Computed values

Calculations on the band of the Si-O stretch of OH bonded to Si (mixed with the motion of the slab's own bonds; the lower in wavenumber of 2 such; one mode per cell) at the reacting site before the step O-HfCl3* + HCOOH → O-HfCl2(O2CH)* + HCl (earlier: HfCl4 binds at O-H and loses Cl as HCl) on α-cristobalite SiO2(101) surface with 4.9 single silanol groups per nm² (simulation cell of 1.6 nm²) with DFT (PBEsol) (remark: such values missed their lab check in r2SCAN+rVV10) yield a harm. freq. of 911 cm^-1.